[HSE06+D3] orthorhombic CS2 [Pbcn]: computed E_gap = 4.07 eV
[SCAN] hexagonal BaSe [P63/mmc]: computed E_gap = 2.61 eV [experimental value: BaSe (NaCl type, Fm-3m): band gap = 3.42 eV (single crystal, 2 K, indirect, X conduction band to Gamma valence band)]
[HSE06] tetragonal Sr2TaNbN2O4 [P4cc], external pressure of 5 GPa: computed E_gap = 2.58 eV
[r2SCAN] tetragonal Y4HfRh5 [P4/mmm]: computed E_gap = 0.00 eV
[DD-RSH-CAM] monoclinic C5H10F6N2O4Se2 [P21/c]: computed E_gap = 8.58 eV
[HSE06] K2CdTiO4 [I-4] (remark: doubtful: it relaxed to a cell whose proportions differ from the given one's by over 8%): computed E_gap = 4.51 eV
[TPSS] monoclinic CdHg4Se2Te3 [C2/m], external pressure of 6 GPa: computed E_gap = 0.00 eV
[DD-r²SCANH] monoclinic Hf3Si2GeN8 [Cm], external pressure of 10 GPa: computed E_gap = 2.01 eV
[HSE06] trigonal Ti5Ir3Ga2 [P3m1]: computed E_gap = 0.00 eV
[HSE06] tetragonal Nb8In [I4/mmm]: computed E_gap = 0.00 eV
[evGW@r²SCAN] C4H6N2Te2Pb [Pmmn], at 1 GPa: computed E_gap = 3.49 eV
[M06-SX] tetragonal Ta5CoSi2 [P-4m2]: computed E_gap = 0.00 eV
[HSE06] rhombohedral VMoBr6 [R-3]: computed E_gap = 1.47 eV
[HSE06] cubic CoNiAs [F-43m]: computed E_gap = 0.00 eV
[LDA] CoNiInSb [Pmma], -3% biaxial strain in the (100) plane: computed E_gap = 0.00 eV
[r2SCAN] rhombohedral AlGa3N2As2 [R3m]: computed E_gap = 0.00 eV
[HSE06] MgNi2Ga [Fm-3m], on the lattice of MgPd2Ga: computed E_gap = 0.00 eV
[HSE06] cubic Mg6BiSbN [F-43m], (001)-plane biaxial strain: +2%: computed E_gap = 0.00 eV
[WC] monoclinic La4Os4AlGa [C2]: computed E_gap = 0.00 eV
[HSE06] Cs2TlScCl6 [P4/mmm]: computed E_gap = 0.00 eV
[WC] orthorhombic Al5Cd [Pmma]: computed E_gap = 0.00 eV
[HSE06] Sr4As2ClBr [P2/m], P2/m order with 46% unlike pairs: computed E_gap = 2.06 eV
[rVV10] monoclinic C5H4N2O2 [P21/m]: computed E_gap = 2.71 eV
[PBEsol+DMFT] tetragonal MnCo3Pt2Ni2 [P-4m2], external pressure of 16 GPa: computed E_gap = 0.00 eV